With DFT (r2SCAN), we obtain for an O atom (bonded to 2 Ga and 2 Zn; to 2 Ga and 1 Zn without the defect; 3.54 Å from the defect) at an O vacancy holding two H (charge +2; as one H on metal and a hydroxyl; the missing O was bonded to 2 Ga and 1 Zn; nearest metals Ga at 1.9 Å, Ga at 1.9 Å, Ga at 3.5 Å, Zn at 3.8 Å and Ga at 3.8 Å) in amorphous Ga-Zn oxide (Ga:Zn = 1:1) (remark: such values missed their lab check; a learned potential made the glass; includes a lasting rearrangement of the glass) a ¹⁷O quadrupolar coupling constant C_Q of 4.87 MHz and an EFG asymmetry parameter η of 0.35.

With r2SCAN with semicore states, we obtain for an O atom (bonded to 1 In and 2 Ga at 1.90 to 2.18 Å) in amorphous indium gallium zinc oxide with an atomic ratio of In:Ga:Zn = 1:4:1 (non-defective cell, melt-quench realization 5) (remark: such values missed their lab check; a learned potential made the glass) a ¹⁷O quadrupolar coupling constant C_Q of 4.41 MHz.

With LAK on r2SCAN geometries, we obtain for an O atom (bonded to 3 In and 1 Ga; 3.07 Å from the defect) at an O vacancy (charge 0; the missing O was bonded to 1 In, 1 Ga and 1 Zn; nearest metals In at 1.8 Å, Ga at 2.5 Å, Zn at 2.6 Å, Zn at 2.7 Å and In at 3.3 Å) in amorphous In-Ga-Zn oxide (In:Ga:Zn = 3:2:1) (remark: such values missed their lab check; a learned potential made the glass; it may ionize in a larger cell) a ¹⁷O quadrupolar coupling constant C_Q of 2.32 MHz.

Calculations on an O atom (bonded to 4 Zn at 1.90 to 2.06 Å) in amorphous In-Zn mixed oxide with a molar In-to-Zn ratio of 1:3 (non-defective cell, melt-quench realization 5) with r2SCAN with semicore states (remark: such values missed their lab check; a learned potential made the glass) yield a ¹⁷O quadrupolar coupling constant C_Q of 2.03 MHz.

With LAK on r2SCAN geometries, we obtain for an O atom (bonded to 3 In at 2.07 to 2.17 Å) in amorphous indium gallium zinc oxide with an atomic ratio of In:Ga:Zn = 10:1:1 (non-defective cell, melt-quench realization 7) (remark: such values missed their lab check; a learned potential made the glass) a ¹⁷O quadrupolar coupling constant C_Q of 5.01 MHz.

With HSE06 on r2SCAN geometries, we obtain for an O atom (bonded to 1 In and 2 Ga; 3.93 Å from the defect) at interstitial H (charge +1; as a hydroxyl; nearest metals Ga at 2.2 Å, Ga at 2.5 Å, In at 2.6 Å, Ga at 2.8 Å and Ga at 3.0 Å) in amorphous In-Ga oxide (In:Ga = 1:5) (remark: such values missed their lab check; a learned potential made the glass) a ¹⁷O quadrupolar coupling constant C_Q of 5.61 MHz.

Calculations on an O atom (of a hydroxyl; neighbours Ga at 1.83 Å (which has 4 O), Zn at 2.11 Å (5 O), In at 2.47 Å (4 O); H at 1.015 Å; 1.02 Å from the defect) at interstitial H (charge -1; as a hydroxyl; nearest metals Ga at 2.3 Å, Zn at 2.6 Å, Ga at 2.6 Å, In at 2.8 Å and In at 2.8 Å) in amorphous indium gallium zinc oxide with an atomic ratio of In:Ga:Zn = 2:1:3 with HSE06 on r2SCAN geometries (remark: such values missed their lab check; a learned potential made the glass; metals trap two of the electrons, and in HSE06 such forms are almost never as stable as charge +1; includes a lasting rearrangement of the glass) yield a ¹⁷O quadrupolar coupling constant C_Q of 4.35 MHz and an EFG asymmetry parameter η of 0.67.

With DFT (r2SCAN), we obtain for an O atom (bonded to 2 In and 2 Zn; 2.58 Å from the defect) at an O vacancy holding one H (charge -1; as H on metal; the missing O was bonded to 3 In and 1 Zn; nearest metals In at 1.8 Å, In at 2.1 Å, Zn at 2.2 Å, In at 2.3 Å and Ga at 3.2 Å) in amorphous indium gallium zinc oxide with an atomic ratio of In:Ga:Zn = 2:1:1 (remark: such values missed their lab check; a learned potential made the glass; it may ionize in a larger cell; metals trap two of the electrons, and in HSE06 such forms are almost never as stable as charge +1) a ¹⁷O quadrupolar coupling constant C_Q of -2.70 MHz and an EFG asymmetry parameter η of 0.84.

Calculations on an O atom (bonded to 1 In and 3 Zn at 1.98 to 2.08 Å) in amorphous In-Zn mixed oxide with a molar In-to-Zn ratio of 1:2 (non-defective cell, melt-quench realization 6) with r2SCAN with semicore states (remark: such values missed their lab check; a learned potential made the glass) yield a ¹⁷O quadrupolar coupling constant C_Q of -3.27 MHz.

Calculations on an O atom (bonded to 3 In at 2.05 to 2.15 Å) in amorphous In-Ga oxide (In:Ga = 1:2) (defect-free, quenched sample 8) with r2SCAN with semicore states (remark: such values missed their lab check; a learned potential made the glass) yield a ¹⁷O quadrupolar coupling constant C_Q of 5.93 MHz.

With DFT (r2SCAN), we obtain for an O atom (bonded to 1 Ga and 3 Zn; 2.75 Å from the defect) at an O vacancy holding one H (charge +1; as H on metal; the missing O was bonded to 2 Ga and 1 Zn; nearest metals Ga at 1.7 Å, Zn at 2.0 Å, Ga at 2.9 Å, Zn at 3.1 Å and Ga at 3.4 Å) in amorphous Ga-Zn oxide (Ga:Zn = 1:5) (remark: such values missed their lab check; a learned potential made the glass; the sign means little, as η is near 1) a ¹⁷O quadrupolar coupling constant C_Q of 2.13 MHz and an EFG asymmetry parameter η of 0.99.

Calculations on an O atom (bonded to 1 Ga and 2 Zn; 3.45 Å from the defect) at an O vacancy (charge 0; the missing O was bonded to 2 Ga and 1 Zn; nearest metals Ga at 1.5 Å, Ga at 1.7 Å, Zn at 2.6 Å, Zn at 3.2 Å and Ga at 3.6 Å) in amorphous Ga-Zn mixed oxide with a molar Ga-to-Zn ratio of 2:1 with LAK on r2SCAN geometries (remark: such values missed their lab check; a learned potential made the glass) yield a ¹⁷O quadrupolar coupling constant C_Q of 4.66 MHz.

With LAK on r2SCAN geometries, we obtain for an O atom (bonded to 3 In and 1 Zn; 2.84 Å from the defect) at an O vacancy (charge +2; the missing O was bonded to 2 In and 2 Zn; nearest metals Zn at 2.1 Å, In at 2.2 Å, In at 2.3 Å, Zn at 2.5 Å and Ga at 2.7 Å) in amorphous InGaZnO4 (cooled at 3 K/ps) (remark: such values missed their lab check; a learned potential made the glass; includes a lasting rearrangement of the glass) a ¹⁷O quadrupolar coupling constant C_Q of 1.40 MHz.

With LAK on r2SCAN geometries, we obtain for an O atom (bonded to 4 Zn; 2.69 Å from the defect) at two interstitial H from a split H2 (charge 0; as one H on metal and a hydroxyl; the metals nearest to either H are Zn at 1.7 Å, Zn at 1.7 Å, Zn at 2.3 Å, Zn at 2.4 Å and Zn at 2.6 Å) in amorphous In-Zn mixed oxide with a molar In-to-Zn ratio of 1:5 (remark: such values missed their lab check; a learned potential made the glass) a ¹⁷O quadrupolar coupling constant C_Q of 2.54 MHz.

With DFT (r2SCAN), we obtain for an O atom (bonded to 2 Ga and 1 Zn; 3.00 Å from the defect) at an O vacancy (charge +2; the missing O was bonded to 2 In, 1 Ga and 1 Zn; nearest metals Zn at 2.0 Å, Ga at 2.5 Å, In at 2.6 Å, In at 2.7 Å and Ga at 2.8 Å) in amorphous In-Ga-Zn oxide (In:Ga:Zn = 2:1:2) (remark: such values missed their lab check; a learned potential made the glass) a ¹⁷O quadrupolar coupling constant C_Q of 5.44 MHz and an EFG asymmetry parameter η of 0.29.

Calculations on an O atom (bonded to 3 Ga; to 3 Ga and 1 Zn without the defect; 3.18 Å from the defect) at interstitial H (charge -1; as a hydroxyl; nearest metals Ga at 2.4 Å, Ga at 2.5 Å, Ga at 2.6 Å, Ga at 3.1 Å and Ga at 3.2 Å) in amorphous Ga-Zn mixed oxide with a molar Ga-to-Zn ratio of 5:1 with DFT (r2SCAN) (remark: such values missed their lab check; a learned potential made the glass; metals trap two of the electrons; includes a lasting rearrangement of the glass) yield a ¹⁷O quadrupolar coupling constant C_Q of 4.50 MHz and an EFG asymmetry parameter η of 0.76.

Calculations on an O atom (bonded to 3 Ga; 3.51 Å from the defect) at interstitial H (charge +1; as a hydroxyl; nearest metals Ga at 2.3 Å, In at 2.6 Å, In at 2.7 Å, In at 2.9 Å and In at 2.9 Å) in amorphous indium gallium zinc oxide with an atomic ratio of In:Ga:Zn = 2:3:1 with LAK on r2SCAN geometries (remark: such values missed their lab check; a learned potential made the glass) yield a ¹⁷O quadrupolar coupling constant C_Q of 5.61 MHz.

With DFT (r2SCAN), we obtain for an O atom (bonded to 3 In and 1 Zn; 3.36 Å from the defect) at an O vacancy with one H 3.8 Å away (charge -1; as H on metal; the missing O was bonded to 3 In and 1 Zn; the metals nearest to the vacant site are Zn at 1.8 Å, In at 1.8 Å, In at 2.2 Å, Zn at 2.9 Å and In at 3.2 Å) in amorphous In-Zn mixed oxide with a molar In-to-Zn ratio of 2:1 (remark: such values missed their lab check; a learned potential made the glass; it may ionize in a larger cell; metals trap two of the electrons, and in HSE06 such forms are almost never as stable as charge +1) a ¹⁷O quadrupolar coupling constant C_Q of 3.73 MHz and an EFG asymmetry parameter η of 0.35.

With DFT (r2SCAN), we obtain for an O atom (bonded to 3 Ga; 2.73 Å from the defect) at an O vacancy with one H 2.1 Å away (charge -1; as H on metal; the missing O was bonded to 3 Ga; the metals nearest to the vacant site are Ga at 1.4 Å, Ga at 1.6 Å, Ga at 2.2 Å, Ga at 3.2 Å and Ga at 3.6 Å) in amorphous Ga2O3 (remark: such values missed their lab check; a learned potential made the glass; metals trap two of the electrons) a ¹⁷O quadrupolar coupling constant C_Q of 5.86 MHz and an EFG asymmetry parameter η of 0.37.

Calculations on an O atom (bonded to 1 In and 2 Ga; 3.76 Å from the defect) at an O vacancy (charge +2; the missing O was bonded to 4 In; nearest metals In at 2.2 Å, In at 2.5 Å, In at 2.6 Å, In at 2.7 Å and In at 3.1 Å) in amorphous indium gallium zinc oxide with an atomic ratio of In:Ga:Zn = 3:1:1 with HSE06 on r2SCAN geometries (remark: such values missed their lab check; a learned potential made the glass) yield a ¹⁷O quadrupolar coupling constant C_Q of 5.27 MHz.

With r2SCAN with semicore states, we obtain for an O atom (bonded to 3 In and 1 Ga at 1.83 to 2.36 Å) in amorphous In-Ga mixed oxide with a molar In-to-Ga ratio of 2:1 (non-defective cell, melt-quench realization 7) (remark: such values missed their lab check; a learned potential made the glass) a ¹⁷O quadrupolar coupling constant C_Q of 4.19 MHz.

Calculations on an O atom (neighbours Zn at 1.90 Å (which has 4 O), Zn at 1.96 Å (4 O), Zn at 2.03 Å (3 O), Zn at 2.20 Å (4 O); 2.67 Å from the defect) at an O vacancy with one H 2.8 Å away (charge -1; as H on metal; the missing O was bonded to 3 Ga; the metals nearest to the vacant site are Ga at 1.5 Å, Ga at 1.6 Å, Ga at 2.5 Å, Zn at 3.3 Å and Zn at 3.7 Å) in amorphous Ga-Zn mixed oxide with a molar Ga-to-Zn ratio of 1:2 with LAK on r2SCAN geometries (remark: such values missed their lab check; a learned potential made the glass; metals trap two of the electrons, and in HSE06 such forms are almost never as stable as charge +1; the sign means little, as η is near 1) yield a ¹⁷O quadrupolar coupling constant C_Q of 1.89 MHz and an EFG asymmetry parameter η of 0.99.

With LAK on r2SCAN geometries, we obtain for an O atom (bonded to 1 In, 1 Ga and 2 Zn; to 1 In, 1 Ga and 1 Zn without the defect; 3.69 Å from the defect) at an O vacancy holding one H (charge -1; as H on metal; the missing O was bonded to 1 In and 2 Zn; nearest metals Zn at 1.8 Å, In at 1.9 Å, Zn at 1.9 Å, In at 3.1 Å and Ga at 3.5 Å) in amorphous indium gallium zinc oxide with an atomic ratio of In:Ga:Zn = 3:1:2 (remark: such values missed their lab check; a learned potential made the glass; it may ionize in a larger cell; metals trap two of the electrons, and in HSE06 such forms are almost never as stable as charge +1) a ¹⁷O quadrupolar coupling constant C_Q of 3.84 MHz.

Calculations on an O atom (bonded to 4 In; 2.79 Å from the defect) at an O vacancy (charge +2; the missing O was bonded to 2 In and 1 Ga; nearest metals In at 2.5 Å, Ga at 2.6 Å, In at 2.6 Å, In at 3.2 Å and In at 3.5 Å) in amorphous indium gallium zinc oxide with an atomic ratio of In:Ga:Zn = 4:1:1 with LAK on r2SCAN geometries (remark: such values missed their lab check; a learned potential made the glass) yield a ¹⁷O quadrupolar coupling constant C_Q of -2.08 MHz.